First-principles data

Formula  Symmetry  System  Functional  Remark  ²⁷Al isotropic hyperfine coupling constant [MHz]  Axial part b of the aluminum-27 hyperfine interaction (A∥ = A_iso + 2b) [MHz]
corundum (aluminum(III) oxide)  -  defect pair of an Al vacancy and C substituting for Al, charge +3, spin 5/2, about C1 symmetry, nucleus: Al with 6 O at 1.91 to 1.93 Å, part of the defect, 3.69 Å from the atom with the most spin  PBEsol on HSE06 geometries  the isotropic part lacks core polarization  -0.58  0.15
wurtzite aluminium nitride  #186  As substituting for N, charge +3, spin 1/2, about C1 symmetry, nucleus: Al with 3 N at 1.83 to 1.84 Å and 1 As at 2.53 Å, 2.53 Å from the atom with the most spin  HSE06  the isotropic part lacks core polarization  -4.39  7.71